Computed values

With r2SCAN+U, we obtain for CrMo2O6V (R-3, No. 148) a mean atomic volume of 10.9 A^3/atom.

With PBE, we obtain for BaGe2Mg2Na2 (R-3m, No. 166) a mean atomic volume of 26.7 A^3/atom.

With r2SCAN, we obtain for BH4Na (F-43m, No. 216) a bulk modulus B0 of 17 GPa. As measured, BH4Na (Fm-3m) has a bulk modulus of 15 GPa.

With r2SCAN, we obtain for Al2B2P2O11 (C2) a magnetic moment of 0.00 μB per atom.

Calculations on Co2RhPt2 (I4/mmm) with r2SCAN yield a crystallographic density Dx of 15.00 g/cm3, an energy above the lowest-energy combination of other phases of 42 meV/atom, a cohesive energy Ec of 5.32 eV per atom and a DOS(EF) of 0.72 per eV per atom.

Calculations on La2ReO6 (P21/c) with PBEsol yield an E_f of -2.72 eV per atom.

Calculations on LaWBO6 (P21) with PBE yield a mean atomic volume of 13.2 A^3/atom.

Calculations on B7Co4Te2W7 (Cm, No. 8) with r2SCAN+rVV10 yield an E_f of -0.29 eV per atom.

With GW (G₀W₀@r2SCAN), we obtain for O7S2Zn (P-1, No. 2) a theoretical band-gap energy of 8.76 eV.

Calculations on AlGdLi2S4 (I-42m, No. 121) with r2SCAN yield a magnetic moment of 0.00 μB per atom.

With r2SCAN, we obtain for Mn2N4Sn (Fd-3m, No. 227) a magnetic moment of 0.00 μB per atom.

With r2SCAN, we obtain for BiF6Tl (R-3, No. 148) an E_f of -2.24 eV per atom.